Calculated properties

diffusion of the Al self-interstitial along the (101)[010] symmetric tilt grain boundary in θ-CuAl2 / RPBE (remark: not checked against measurements; the defect's lowest form includes an antisite, and might come apart; a lower structure of the clean boundary exists) / migration activation energy E_a,m parallel to [010] 0.47 eV / migration activation energy E_a,m parallel to [1̄01] 0.47 eV / lowest activation energy for migration along the boundary minus that in the bulk -0.25 eV / migration barrier in the easiest direction minus the bulk's, plus the segregation energy -0.90 eV
SiH₃SiH₂ on the Ru/Si-terminated CsCl-type RuSi(110) surface / RPBE//rev-vdW-DF2 (remark: the same calculation in rev-vdW-DF2 missed its lab check; a bond is so stretched that an adsorbate may be little more than its pieces; some starts fell apart, so it may be short-lived) / ΔE_form (ref. SiH₄(g) and H₂(g)) -1.42 eV
dried amorphous SiO₂ surface with strained, exposed Si and a free OH density of 1.4 nm⁻², F atom (in FN; bonded to N; accepting an H bond from O) of reacted NF3 (split into FNO (with O from the slab, with no bond to the surface) and 2 × F (on Si)), θ = 0.69 nm⁻² / r²SCAN ΔSCF on r²SCAN+rVV10 geometries (remark: not checked against measurements; one small patch, and a learned potential made the glass; the surface is metastable, as it has a lower form; other products may be lower) / initial-state component of the F 1s binding energy shift with respect to F bound to N in gaseous NF₃ -2.27 eV
gaseous Zn(NHMe), name: (methylamido)zinc / binary-encounter-Bethe (BEB) theory on Hartree-Fock orbitals with an ωB97M-V threshold (remark: not checked against measurements; its ionization threshold is unsure) / σ_ion (total, electron impact, 8 eV) 0.0259 Å² / σ_ion (total, electron impact, 10 eV) 0.460 Å² / σ_ion (total, electron impact, 12 eV) 1.03 Å² / σ_ion (total, electron impact, 15 eV) 1.95 Å² / σ_ion (total, electron impact, 20 eV) 3.65 Å² / σ_ion (total, electron impact, 30 eV) 6.04 Å²
amorphous In-Ga-O with In:Ga = 3:1, In atom (bonded to 5 O; to 6 O without the defect; 2.60 Å from the defect) at interstitial H (charge -1; as a hydroxyl; nearest metals In at 2.6 Å, In at 2.7 Å, In at 2.8 Å, In at 2.9 Å and In at 3.1 Å) / HSE06 on r²SCAN geometries (remark: such values missed their lab check, which had only other elements; a learned potential made the glass; it may ionize in a larger cell; metals trap two of the electrons, and in HSE06 such forms are almost never as stable as charge +1) / indium-115 quadrupolar coupling C_Q 324 MHz
atomic F adsorbed on fluorinated α-Al2O3(0001), with 5.1 terminal F and 5.1 bridging F per nm², θ = 0.73 nm⁻² / r²SCAN+rVV10 (remark: not checked against measurements; a bond of the surface opens) / binding energy to the surface (negative if bound) -1.39 eV / binding energy relative to ½ F₂ (negative = more stable than ½ F₂) -0.52 eV
gas-phase dissociative ionization e⁻ + SiH3Ph → SiH3⁺ + Ph + 2 e⁻ / B2GP-PLYP-D3(BJ)//ωB97X-D3(BJ) (remark: not checked against measurements) / reaction threshold energy from thermochemistry at 0 K 12.18 eV
gaseous NbOBr, name: bromooxoniobium / ωB97M-V//ωB97X-D3(BJ) (remark: the singlet is spin-contaminated, so the true gap is probably about twice this) / E_el(S = 0) − E_el(S = 1) 0.29 eV